Calculated properties

crystal; symmetry; functional; remark; enthalpy of formation [eV per atom]; experimental value
ordered Ta0.5Nb0.5N; P2/m; PBE; doubtful: it includes the strain energy of another functional's geometry; -0.92; -
CuCl (cuprous chloride); I41/amd; MS2; doubtful: it includes the strain energy of another functional's geometry; -0.32; CuCl (zincblende, F-43m): formation enthalpy -134.7 kJ/mol (298 K)
PbSrHf2O6; P4/mmm; r2SCAN; doubtful: it includes the strain energy of another functional's geometry; -3.28; -
Sc2InAlO6; R3; SevenNet-0 (machine-learned potential); -; -2.90; -
ordered Si0.0625Ge0.9375; P3m1; PBE; doubtful: it includes the strain energy of another functional's geometry; 0.05; -
LaAl2TiO6; P3m1; r2SCAN+rVV10; doubtful: it includes the strain energy of another functional's geometry; -2.92; -
Ag2In; P63/mmc; optB88-vdW; -; 0.02; -
HfZrMoN3; P3m1; LDA; doubtful: it includes the strain energy of another functional's geometry; -1.60; -
Au2WS4; C2/m; PET-MAD-S 1.6 (machine-learned potential); doubtful: it includes the strain energy of another functional's geometry; -0.15; -
HfFe5Sn2Ge2; Cm; MACE-MPA-0 (machine-learned potential); -; -0.05; -
ordered In0.125Al0.875P; R3m; PBE; doubtful: it includes the strain energy of another functional's geometry; -0.57; -
In3GaTe3Se; Immm; PBEsol; -; -0.29; -
CdHg5Te6; P31m; MACE-MPA-0 (machine-learned potential); -; -0.24; -
BiAlO3; R3m; MACE-MPA-0 (machine-learned potential); -; -2.23; -
Rb3La2P3; R-3m; PET-OMAD-S (machine-learned potential); -; -0.45; -
TaCoAl2; I-4m2; vdW-DF-C09; doubtful: it includes the strain energy of another functional's geometry; -0.19; -